Calculated properties

Q: What does r²SCAN+rVV10 give for a shorted capacitor of tetragonal (P4mm) KNbO3 (001) between Rh(001) electrodes (17 cation planes thick, ending in NbO2, fcc Rh strained to fit the film, abrupt single-domain model) (remark: not checked against measurements)?
A: The out-of-plane strain in the film's middle (relative to the bulk at the same in-plane lattice) is -0.8 % and the mean out-of-plane polar cation-anion offset in the bulk is 0.14 Å.